DFT results

1. RuTa5 (Cmmm, #65), applied [010]–[100] shear of +4.5%: hybrid DFT (HSE06) density of states within about 0.2 eV of the Fermi level 0.591 states/eV per atom, energy relative to the unstrained cell 7.071 meV/atom, shear stress 3.305 GPa
2. CuCN (R3m, #160): r²SCAN+rVV10 computed smallest direct gap 2.526 eV
3. AuBa2N (R-3m, #166): DFT-PBEsol formation energy -0.58 eV/atom
4. Al7Ni2Nb2Ta (Cm, #8): DFT (r2SCAN) shortest distance from Ta to its first shell of neighbours 2.703 Å, longest distance from Ta to its first shell of neighbours 2.882 Å
5. Ga2AsSb (Fdd2, #43), I-42d configuration: DFT-PBEsol volume 25.4 Å³/atom
6. Nb3HfO8 (R-3m, #166), +2% (0001) biaxial strain, out-of-plane dimension fixed: hybrid DFT (HSE06) density of states within about 0.4 eV of the Fermi level 0.496 states/eV per atom
7. Mg2Au2Ga (Immm): DFT (r2SCAN) formation energy -0.45 eV/atom
8. BiRh3Mn2 (P-3m1, #164): AM05 net magnetic moment 1.53 μB/atom